First-principles data

Crystal, Space group, Theory, Bulk modulus [GPa]
RuOS, Pmn21, DFT (PBEsol), 219
Ga4P3As, Cm, GFN1-xTB (tight binding), 66